DFT results

formula	symmetry	system	lab value	theory	electron work function [eV]
Sc3GeTe2	Fddd	(102) surface	-	r2SCAN	3.62
intermetallic Pr2Rh2Cu(110) surface	Cmce, orthorhombic	-	-	PBEsol	3.36
scandium copper silicide Sc3Cu4Si4	Immm, orthorhombic	(121) facet	-	r2SCAN	4.32
platinum silicide Pt6Si5	P2_1/m, monoclinic	(102) facet	-	r2SCAN	4.95
NiIrP	F-43m	(210) surface, no spin	-	r2SCAN	5.13
SnS	Cmcm	(010) surface	SnS (Pnma): work function 4.32 eV (single crystal, 300 K, XPS secondary electron cutoff)	r²SCAN+rVV10	5.71
intermetallic Nd2Rh3Al9(310) surface	Cmcm, orthorhombic	-	-	r2SCAN	3.48
intermetallic LaPd2Al2(101) surface	P4/nmm, tetragonal	-	-	r2SCAN	3.11
Ti4GeC3 MAX phase(10-12) surface	-	-	-	r2SCAN	3.53
MoB	I41/amd	(112) surface	-	r2SCAN	4.76
intermetallic TaNb12In3(101) surface	Pmmm, orthorhombic	-	-	r2SCAN	4.21
calcium silicide Ca2Si3	Cmcm, orthorhombic	(010) facet	-	r2SCAN	1.91
ZrFe3Ge2	P63/mmc	(10-12) surface	-	r2SCAN	3.96
TlMo6O17	P-3m1	(0001) surface	-	r2SCAN	4.72
intermetallic Nb8Os(332) surface	I4/mmm, tetragonal	-	-	r2SCAN	3.79
zirconium copper silicide Zr2CuSi2	C2/m, monoclinic	(112) facet	-	r2SCAN	4.30